Calculated properties

Bi2Nb3Se6 [P6_3/mcm] / r2SCAN+rVV10 / permittivity at 633 nm (ε1): 9.0 / permittivity at 633 nm (ε2): 11
Ni2NbGa [P6_3/mmc] / r2SCAN / permittivity at 633 nm (ε1): 25 / permittivity at 633 nm (ε2): 34
AgCuGe2Te4 [Fmm2] / r2SCAN+rVV10 / permittivity at 633 nm (ε1): 7.0 / permittivity at 633 nm (ε2): 6.2
BaPt2Sb2 [C2/m] / r2SCAN / permittivity at 633 nm (ε1): -2.3 / permittivity at 633 nm (ε2): 11
VWRhIr [I-4m2] / r2SCAN / permittivity at 633 nm (ε1): 10 / permittivity at 633 nm (ε2): 41
Y3PtCu3 [Imm2] / r2SCAN / permittivity at 633 nm (ε1): -9.0 / permittivity at 633 nm (ε2): 11
Ca5LaAu6 [Cmmm] / r2SCAN / permittivity at 633 nm (ε1): -7.3 / permittivity at 633 nm (ε2): 5.4
NbNi8 [I4/mmm] / r2SCAN / permittivity at 633 nm (ε1): -9.3 / permittivity at 633 nm (ε2): 34
HfCo4Au [F-43m] / r2SCAN / permittivity at 633 nm (ε1): -3.2 / permittivity at 633 nm (ε2): 18
Ca2RhZn [Amm2] / r2SCAN / permittivity at 633 nm (ε1): -4.8 / permittivity at 633 nm (ε2): 13
LaNiPdSnSb [P4/nmm] / r2SCAN / permittivity at 633 nm (ε1): -1.9 / permittivity at 633 nm (ε2): 13
Ta3MnGa2C2 [P3m1] / r2SCAN / permittivity at 633 nm (ε1): 5.1 / permittivity at 633 nm (ε2): 20
La2Nb2O5Se2 [I4/mmm] / r2SCAN / permittivity at 633 nm (ε1): 3.1 / permittivity at 633 nm (ε2): 0.65
La2Pd5Cu2Ag [P4/mbm] / r2SCAN / permittivity at 633 nm (ε1): 3.2 / permittivity at 633 nm (ε2): 27
Sr4Pt9Al13 [P-6m2] / r2SCAN / permittivity at 633 nm (ε1): -9.2 / permittivity at 633 nm (ε2): 15
HfRh4 [I4/m] / r2SCAN / permittivity at 633 nm (ε1): -15 / permittivity at 633 nm (ε2): 45